Q: What does optB88-vdW//rev-vdW-DF2 give for the reaction SiH3CH3* → CH3* + SiH3* on Si-terminated CoSi2(111) precovered with 5.4 CH3 per nm² (in-plane cell area 1.12 nm²) (remark: the same calculation in rev-vdW-DF2 missed its lab check on clean surfaces' barriers; the surface itself rearranges; it binds differently on the clean surface)?
A: The difference in gas-referenced transition-state energy between the covered and clean surfaces (covered − clean) is -0.03 eV.

Task: estimate the HSE06 on r²SCAN geometries result for a recoiling N atom in Si3N4 (β-Si3N4 structure, on a threefold axis, bonded to 3 Si, 182-atom cell at 0 K, kicked about 3° off [10-10], 6° from pointing at a bonded neighbour, on a line that passes 0.2 Å from the Si atom 1.7 Å ahead, one trajectory after a recoil of 46.9 eV) (remark: not checked against measurements).
Answer: max. PE over trajectory frames (perfect lattice taken as zero) 37.44 eV

Task: estimate the r2SCAN meta-GGA result for interstitial H near the interface of amorphous Al2O3 on ZnO(11-20) (5.5 Å into ZnO off interface 1, relaxed to 1 O bond(s) at charge +1 and to 3 Zn bond(s) at charge -1) (remark: one site in one model; one charge is only metastable; the same calculation in HSE06 missed its lab check).
Answer: trap energy E<sub>T</sub> − E<sub>V</sub> for the +1/0 transition, with respect to the ZnO valence band 3.01 eV and trap energy E<sub>T</sub> − E<sub>V</sub> for the +1/-1 transition, with respect to the ZnO valence band 2.10 eV

Q: What does r²SCAN+rVV10 give for HCl/InP(110) (6.1 molecules nm⁻² adsorbed on the clean surface) (surface area of 1.47 nm² per cell) (remark: a rebuilt layer, which a real surface needn't reach)?
A: The broken back-bond count per simulation cell is 3.

Task: estimate the r2SCAN meta-GGA result for an O atom (neighbours Ga at 1.93 Å (which has 4 O), Ga at 2.08 Å (4 O), In at 2.13 Å (6 O), In at 2.21 Å (6 O); 2.58 Å from the defect) at interstitial H (charge -1; as H on metal; nearest metals Ga at 1.6 Å, In at 2.8 Å, In at 3.1 Å, In at 3.3 Å and Ga at 3.3 Å) in amorphous In-Ga-Zn oxide (In:Ga:Zn = 4:1:1) (remark: such values missed their lab check; a learned potential made the glass; usually not the lowest form at this charge).
Answer: ¹⁷O quadrupolar coupling constant C_Q 1.75 MHz and EFG tensor asymmetry 0.14

Task: estimate the rev-vdW-DF2 result for SiH<sub>2</sub>Cl<sub>2</sub> on iPr-dad-precovered Co/Si-terminated CoSi(100) (0.6 iPr-dad/nm²) (1.56 nm² cell, iPr-dad: 1,4-diisopropyl-1,4-diazabutadiene) (remark: an adsorbed state may be short-lived).
Answer: shortest Si-Co distance (adsorbate Si, surface Co) 2.20 Å, shortest H-Co distance (adsorbate H, surface Co) 1.53 Å, shortest Cl-Co distance (adsorbate Cl, surface Co) 2.35 Å, longest Cl-Si bond length in the adsorbate 2.29 Å and longest Si-H bond length in the adsorbate 1.89 Å

Q: What does DD-PBE0 on HSE06 geometries give for a sodium–nitrogen defect pair (Na<sub>Mg</sub>–N<sub>O</sub>) in rock-salt MgO (charge state -1, S = 1/2, approximately C_4v symmetry)?
A: The total spin-up minus spin-down population of the Mg atoms is 0.04 electrons, the total spin-up minus spin-down population of the N atoms is 0.83 electrons, the total spin-up minus spin-down population of the Na atoms is 0.04 electrons and the total spin-up minus spin-down population of the O atoms is 0.09 electrons.

Q: What does r²SCAN+rVV10 give for the reaction S-S + HBr → S-Br + H-S of one molecule with one S-S bond in amorphous GeS<sub>2</sub> network (one 2.05 Å S–S bond picked for a low transition state, attacked S bonded to 1 S and 1 Ge, leaving S bonded to 1 S and 1 Ge at 101° to the bond) (remark: a learned potential made the glass)?
A: The computed Γ-point band gap of the cell before the molecule is introduced is 1.50 eV, the computed supercell band gap at Γ with the unreacted molecule nearby is 1.52 eV and the computed HOMO–LUMO gap of the product cell at Γ is 1.47 eV.

Q: What does r2SCAN meta-GGA give for a fluorine–indium defect pair (F<sub>i</sub>–In<sub>Ga</sub>) in wurtzite GaN (space group P6<sub>3</sub>mc) (charge -1, Cs symmetry, local vibrational mode: the 7th highest of 7 found about its light atoms, in a phonon gap) (remark: further local modes may be missing)?
A: The fraction of the mode's kinetic energy localized on the defect's F atom is 0.51, the fractional contribution to the mode kinetic energy from a Ga neighbour 2.01 Å away from the F of the defect is 0.09, the higher of the kinetic energy distribution (KED) fractions for the 2 gallium atoms 2.00 Å from the defect's fluorine is 0.06, the lesser of the fractional contributions to the mode kinetic energy from the 2 Ga neighbours 2.00 Å away from the F of the defect is 0.06 and the inclination to the c axis of the motion of the fluorine atom in the defect is 24 deg.

Task: estimate the r²SCAN + Kubo-Greenwood on PBEsol geometries result for Cl randomly substituted for Si in NiSi<sub>2</sub> (space group Fm-3m) (Si-site fraction 9%, overall site fraction 5.8/100, no phonons, direction-averaged) (remark: many defects may have changed form on relaxing).
Answer: residual resistivity ρ<sub>0</sub> 136 uOhm cm and residual electrical resistivity normalized by defect concentration 23 μΩ cm per % of sites

Task: estimate the PBEsol on r²SCAN geometries result for lithium diffusion via vacancies in C<sub>2</sub>SiTi<sub>3</sub> (space group P6<sub>3</sub>/mmc) (substitutional on the Si site, paired with V_Si) (remark: the same calculation in r2SCAN missed its lab check; diffusion in real samples may be far faster).
Answer: diffusion activation energy at the equilibrium vacancy concentration, bulk Si reference 3.39 eV

Q: What does r²SCAN on r²SCAN+rVV10 geometries give for a Mg atom (in C7H9MgO3; bonded to C, and to 3 O of the surface) of the adsorbed product of the step O-Mg(EtCp)* + O3 → O-Mg(EtCpO3)* (earlier: Mg(EtCp)2 binds at O-H and loses EtCp as EtCpH) on (101) face of alpha-cristobalite SiO<sub>2</sub> carrying 4.9 hydroxyls per square nanometre as single silanols (0.61 nm⁻² coverage) (remark: the product may have lower forms)?
A: The ground-state q<sub>Bader</sub>(Mg) is 1.67 e, the Bader atomic charge q(Mg) in the core-hole final state, hole charge counted is 2.15 e and the number of electrons gained by the adsorbate on core-hole formation from Bader analysis, which overestimates the charge transfer is 0.21.

Task: estimate the r²SCAN molecular dynamics result for the recoil ejection of HfS from the surface of (001) face of monoclinic HfO<sub>2</sub>, reconstructed while bare and then modified by O-to-S exchange at 8.5 per nm² (single trajectory, E<sub>recoil</sub> = 15.58 eV, HfS with its bridging ligands kicked collectively along the outward normal, 2 Hf–O + 3 Hf–S + 1 S–Hf bonds to the surface, Hf depth 1.38 Å below the top atom, cell area 1.06 nm², 0 K, leaving fragment = kicked atoms + ligands still attached − any lost).
Answer: M<sub>frag</sub> (atomic spheres) at 127.84 fs 0.00 μ_B, M<sub>frag</sub> (atomic spheres) at 154.84 fs 0.00 μ_B, M<sub>frag</sub> (atomic spheres) at 196.84 fs 0.00 μ_B, M<sub>frag</sub> (atomic spheres) at 238.84 fs 0.00 μ_B and M<sub>frag</sub> (atomic spheres) at 289.84 fs 0.00 μ_B

Q: What does HSE06 hybrid DFT give for a fluorine–boron defect pair (F<sub>O</sub>–B<sub>Si</sub>) in HfO<sub>4</sub>Si (space group I4<sub>1</sub>/amd) (charge +1, spin 1/2, about Cs symmetry, nucleus: Si with 4 O at 1.62 to 1.63 Å, 3.2 Å from the atom with the most spin)?
A: The ∫(ρ↑ − ρ↓) dV over the atom's Voronoi cell is -0.001 electrons.

Q: What does harmonic transition-state theory on rev-vdW-DF2 give for PH<sub>3</sub>* → PH<sub>2</sub>* + H* on Cu(111) (remark: this method missed its lab check on barriers)?
A: The log10 of the forward rate constant in s⁻¹ at 200 °C is 6.9, the log10 of the forward rate constant in s⁻¹ at 300 °C is 7.9, the log10 of the forward rate constant in s⁻¹ at 400 °C is 8.5, the log10 k<sub>b</sub> (s⁻¹ per site, unit coverages) at 300 °C is 7.1 and the log10 of the reactive sticking coefficient at 300 °C is -0.9.

Task: estimate the r2SCAN meta-GGA result for Tc on Al's site in α-Al2O3 (space group R-3c) (net spin 2 μB at charge +2 and 3 μB at charge +1) (remark: such barriers missed their lab check, and real ones can be far lower).
Answer: hole capture barrier E<sub>b</sub> (classical, CCD, initial charge state q = +1) 0.05 eV and activation barrier for capture of a hole at charge +1, Marcus model 0.06 eV